Calculated properties

In4Ga2Sb5P [C2] by GGA-PBEsol -> theoretical bandgap 0.00 eV
GaMg3Ca2 [No. 166], Sn incorporated on the Ga sublattice, 1 in 4 by PET-MAD-S 1.6 (machine-learned potential) -> energy of substitution -0.55 eV